First-principles data

HSE gives NaLiSb2O6 in P-31m an atomic volume of 13.2 A^3/atom.

r²SCAN gives Os2Si3 in P-3m1 a magnetic moment per atom of 0.00 μB/atom.

r²SCAN gives NdMnPt3B in P6/mmm an atomic volume of 16.4 A^3/atom.

DD-r²SCANH with spin-orbit coupling gives Sr3SiH2 in No. 62 a DD-r2SCANH minimum direct gap minus fundamental gap of 0.01 eV.

r²SCAN predicts that VCrGeC in P63mc (no spin) has a modulus of rigidity (G) of 108 GPa and a Young's modulus E of 277 GPa.

HSE predicts that Li2RhF7 in No. 15 has a calculated energy gap of 1.96 eV.

r²SCAN predicts that KAg2FeV2O8 in P-3 has an atomic volume of 13.4 A^3/atom.

r²SCAN predicts that Na2Ag2IrO4 in No. 84 has an atomic volume of 13.5 A^3/atom.

r²SCAN+U gives Mn5H2F8 in No. 60 an atomic volume of 12.3 A^3/atom.

r²SCAN gives EuIr4In2Ge4 in No. 121 a ΔEf of -0.56 eV/atom.

r²SCAN gives La2SiB7 in No. 65 a modulus of rigidity (G) of 132.1 GPa and a Young's modulus E of 308 GPa.

GGA-PBE gives TiIrCu in No. 107 a D_calc of 11.80 g/cm³, a decomposition energy ΔEd (compound minus competing phases) of 78 meV/atom, an E_coh of 5.87 eV/atom and a DOS at EF of 0.22 per eV per atom.

GGA-PBE gives SrFe2As2 in No. 139 a ΔEf of -0.56 eV/atom.

r²SCAN gives thortveitite-type Ca2As2O7 an atomic volume of 14.4 A^3/atom.

r²SCAN gives TiNiBC in No. 129 a D_calc of 5.59 g/cm³, a decomposition energy ΔEd (compound minus competing phases) of 157 meV/atom, an E_coh of 6.32 eV/atom and a DOS at EF of 0.49 per eV per atom.

GGA-PBE gives Cu2WO4 in No. 141 a ΔEf of -1.34 eV/atom.

r²SCAN+rVV10 gives K2TcBr6 in No. 14 a D_calc of 4.00 g/cm³, a decomposition energy ΔEd (compound minus competing phases) of -78 meV/atom and an E_coh of 3.20 eV/atom.

r²SCAN+rVV10 gives RbNbMoO4 in No. 6 (spin-paired calculation) a ΔEf of -2.39 eV/atom.

GGA-PBE gives DyNiB4 in Imma a D_calc of 7.11 g/cm³, a decomposition energy ΔEd (compound minus competing phases) of 67 meV/atom and a DOS at EF of 0.40 per eV per atom.

r²SCAN predicts that YGe2 in No. 141 has a ΔEf of -0.57 eV/atom.

r²SCAN+U gives CsLi2FeF6 in No. 71 a D_calc of 3.62 g/cm³ and a decomposition energy ΔEd (compound minus competing phases) of 41 meV/atom.

PBEsol+DMFT at 600 K, paramagnetic gives MgVO3 in No. 148 (double counting: following, kelvin: 600) a DMFT gap in the paramagnetic phase of 0.0 eV, a largest persistent on-site moment along one axis in the paramagnetic DMFT solution of 1.0 μ_B and a maximum DMFT instantaneous local moment √⟨m_z²⟩ of 1.53 μ_B.

r²SCAN gives AgMgAlF6 in No. 131 a D_calc of 4.16 g/cm³, a decomposition energy ΔEd (compound minus competing phases) of 22 meV/atom and an E_coh of 4.73 eV/atom.

r²SCAN predicts that LiHgVO4 in No. 63 has a ΔEf of -1.91 eV/atom.